First-principles data

DFT (r2SCAN) run on CaMnSn (space group P4/nmm, no. 129), (1 0 1) face, outermost layer Ca, subsurface Mn finished: surface formation energy = 0.94 J/m^2
DFT (r2SCAN) run on Ti2W5 (space group R-3m, no. 166), (11-20) face, outermost layer Ti2W5, subsurface Ti2W5 finished: surface formation energy = 2.97 J/m^2
DFT (r2SCAN) run on C14 Laves phase SmRu2, (10-10) face, outermost layer Sm2Ru, subsurface 2 Ru finished: surface formation energy = 1.76 J/m^2
DFT (r2SCAN) run on YWN2 (space group Pnma, no. 62), (1 1 2) face, outermost layer N, subsurface N and YW finished: surface formation energy = 1.84 J/m^2
DFT (r2SCAN) run on Ca2PtO4 (space group Pbam), (100) surface, ending in O over O and Ca finished: surface formation energy = 2.03 J/m^2
DFT (r2SCAN) run on BaMg4Si3 (space group P4/mmm, no. 123), (0 0 1) face, outermost layer half a layer of Ba, subsurface Si finished: surface formation energy = 1.09 J/m^2
DFT (r2SCAN) run on antiperovskite Sc3InN (space group Pm-3m, no. 221), (1 1 0) face, outermost layer half a layer of Sc, subsurface ScInN finished: surface formation energy = 1.86 J/m^2
DFT (r2SCAN) run on NiCu3 (space group Pm-3m, no. 221), (1 1 1) face, outermost layer NiCu3, subsurface NiCu3 finished: surface formation energy = 1.73 J/m^2
DFT (r2SCAN) run on Ho2AlSi2 (space group Immm, no. 71), (0 0 1) face, outermost layer Ho, subsurface AlSi2 finished: surface formation energy = 1.96 J/m^2
r2SCAN+rVV10 run on Sb3Se4 (space group C2/m, no. 12), (2 0 -1) face, outermost layer Sb, subsurface Se finished: surface formation energy = 0.22 J/m^2
r2SCAN+rVV10 run on rock-salt lead sulfide, (2 1 0) face, outermost layer half a layer of PbS, subsurface PbS finished: surface formation energy = 0.50 J/m^2
DFT (r2SCAN) run on Ba5Ag2 (space group C2/c, no. 15), (1 1 0) face, outermost layer Ba, subsurface Ag finished: surface formation energy = 0.43 J/m^2
DFT (r2SCAN) run on G-phase Ti6Co7Al16, (1 0 0) face, outermost layer half a layer of Co, subsurface Ti finished: surface formation energy = 2.19 J/m^2
DFT (r2SCAN) run on Li2Ta4O11 (space group R-3c, no. 167), (10-14) face, outermost layer O (out of TaO2), subsurface Li, TaO (out of TaO2) and O finished: surface formation energy = 1.09 J/m^2
DFT (r2SCAN) run on Ga4Al5 (space group Cmmm, no. 65), (1 0 0) face, outermost layer Ga2Al, subsurface 3 Al finished: surface formation energy = 0.70 J/m^2
DFT (r2SCAN) run on Y6PtSe2S3 (space group C2/m), (001) surface, ending in half a plane of S over Y and Se finished: surface formation energy = 1.12 J/m^2
DFT (r2SCAN) run on black dioptase (copper metasilicate), (11-20) face, outermost layer 2 O, subsurface Si finished: surface formation energy = 1.01 J/m^2
DFT (r2SCAN) run on YSc5In6 (space group Immm, no. 71), (1 2 3) face, outermost layer YSc5In6, subsurface YSc5In6 finished: surface formation energy = 1.06 J/m^2
DFT (r2SCAN) run on yttrium disilicide (space group P6/mmm, no. 191), (0001) face, outermost layer half a layer of Si, subsurface Y finished: surface formation energy = 1.17 J/m^2
DFT (r2SCAN) run on MoAl5 (space group P6322), (10-10) surface, ending in half a plane of Al over MoAl3 finished: surface formation energy = 1.70 J/m^2
DFT (r2SCAN) run on Sc2IrPt (space group P4/mmm, no. 123), (1 0 0) face, outermost layer half a layer of IrPt, subsurface 2 Sc finished: surface formation energy = 1.94 J/m^2
DFT (r2SCAN) run on CoPt3 (space group Pm-3m, no. 221), (1 1 0) face, outermost layer half a layer of CoPt, subsurface 2 Pt finished: surface formation energy = 2.10 J/m^2
r2SCAN+rVV10 run on Bi2Se2S (space group R-3m), (0001) surface, ending in Se over Bi finished: surface formation energy = 0.15 J/m^2
DFT (r2SCAN) run on CeMg2Ni9 (space group R-3m, no. 166), (0001) face, outermost layer half a layer of Ni, subsurface Mg finished: surface formation energy = 1.90 J/m^2